Calculated properties

We ran HSE06 with spin–orbit coupling on P substituting for Ge in plane 1 (site 2, 2 Ge and 2 Si neighbors) at the a-Ti0.50(Si,Ge)0.50/Si0.5Ge0.5 interface, sample 7 and found that its segregation energy relative to the bulk is -0.66 eV and its n-SBH change is -0.515 eV.

We ran HSE06 (our DFT code, unrelaxed) on a-Ti0.50Si0.50/Si (wide contact sample 5, dopant: P_Si, plane 3, site 4, NN: 4 Si) and found that its segregation energy relative to the bulk is -0.5 eV and its n-SBH change is -0.432 eV.

We ran r2SCAN (VASP, relaxed, k points: 4) on the C_Si defect coordinated to 2 Ti and 3 Si at site 3 in plane 1 of Si/a-Ti0.50Si0.50 junction sample 4 and found that its segregation energy relative to the bulk is -0.69 eV, its n-SBH change is -0.008 eV and its dopant-induced volume change is -19.7 Å^3.

When Al_Si in the film at the a-Ti0.50Si0.50/Si interface (sample 6, site 1, neighbors: 2 Ti, 4 Si) is calculated with HSE06 with spin–orbit coupling, the segregation energy relative to the bulk is -1.44 eV and the n-SBH change is 0.152 eV.

When substitutional Ga on Si site 2 (2 Ge and 2 Si neighbors) in layer 2 of the a-Ni0.50(Si,Ge)0.50/Si0.5Ge0.5 interface (sample 1) is calculated with HSE06 (VASP, unrelaxed, k points: 2), the segregation energy relative to the bulk is -0.48 eV and the n-SBH change is 0.425 eV.

When Sb for Si in plane 2 (site 1, with 4 Si as neighbours) at a contact of amorphous Ni0.50Si0.50 on Si, sample 3 is calculated with HSE06 with spin–orbit coupling, the segregation energy relative to the bulk is -0.86 eV and the n-SBH change is -0.638 eV.

When the Sb impurity occupying Si site 2 in layer 1 of an amorphous Ti0.50Si0.50 contact to Si (1 Ti and 4 Si neighbors, wide sample 9) is calculated with r2SCAN (VASP, unrelaxed), the segregation energy relative to the bulk is -0.65 eV and the n-SBH change is -0.084 eV.

When As for Si in plane 2 (site 2, with 1 Co and 4 Si as neighbours) at a contact of amorphous Co0.50Si0.50 on Si, sample 1 is calculated with r2SCAN (our DFT code, on VASP's structure), the segregation energy relative to the bulk is -0.65 eV and the n-SBH change is -0.150 eV.

We ran r2SCAN (our DFT code, on VASP's structure) on B for Si in plane 2 (site 1, with 4 Si as neighbours) at a contact of amorphous Ti0.50Si0.50 on Si, sample 23 and found that its segregation energy relative to the bulk is -0.61 eV and its n-SBH change is 0.170 eV.

We ran HSE06 with spin–orbit coupling on the As impurity occupying Si site 7 in layer 2 of an amorphous Ti0.50Si0.50 contact to Si (2 Ti and 4 Si neighbors, wide sample 1) and found that its segregation energy relative to the bulk is -0.61 eV and its n-SBH change is -0.110 eV.

We ran r2SCAN (our DFT code, on VASP's structure) on the Se_Si impurity at film site 6 in wide sample 3 of the Si/a-Ti0.50Si0.50 interface (local coordination 7 Ti + 2 Si) and found that its segregation energy relative to the bulk is -1.21 eV and its n-SBH change is 0.038 eV.

We ran r2SCAN (our DFT code, unrelaxed) on the gallium dopant replacing silicon at site 3 of atomic plane 3 (coordinated by 4 Si) at the interface between silicon and amorphous Ni0.50Si0.50, sample 4 and found that its segregation energy relative to the bulk is -0.15 eV and its n-SBH change is 0.377 eV.